Simulation summary

ScAlSb2S6 (R3m) by LDA -> formation enthalpy -0.94 eV/atom
NbPd (P4/nmm) by PBEsol+SOC -> formation enthalpy -0.29 eV/atom
Pb₅SSe₂Te₂ (R3m) by r2SCAN -> formation enthalpy -0.60 eV/atom
Na₃WO₃F₃ (R3) by AM05 -> formation enthalpy -2.53 eV/atom
CuGaSeS (Cc) by PET-OMat-S (machine-learned potential) -> formation enthalpy -0.52 eV/atom
AgAl₇ (Fm3̄m) by PET-OMat-S (machine-learned potential) -> formation enthalpy 0.01 eV/atom
HfTe₄ (P4/mcc) by BEEF-vdW -> formation enthalpy -0.47 eV/atom
Cd₄ZnS₃Se₂ (Imm2) by r2SCAN -> formation enthalpy -0.81 eV/atom
Li2YRhO4 (P2/m) by r2SCAN -> formation enthalpy -2.29 eV/atom
In₃Ga₂AlP₆ (P4̄m2) by r2SCAN -> formation enthalpy -0.46 eV/atom
SbGaS₃ (R3c) by LDA -> formation enthalpy -0.45 eV/atom
Mg2ScGe (P4/mmm) by PBEsol -> formation enthalpy -0.39 eV/atom
TlGa₃Al₂P₆ (P3m1) by MACE-MPA-0 (machine-learned potential) -> formation enthalpy -0.37 eV/atom
MgZnCdSeTe2 (C2) by r2SCAN+D3(BJ) (remark: doubtful: it includes the strain energy of another functional's geometry) -> formation enthalpy -0.79 eV/atom
Lu2MnCo2 (Immm) by r2SCAN (remark: doubtful) -> formation enthalpy -0.17 eV/atom
V₂MoRu (P4/mmm) by MS-B86bl (remark: doubtful: it includes the strain energy of another functional's geometry) -> formation enthalpy -0.32 eV/atom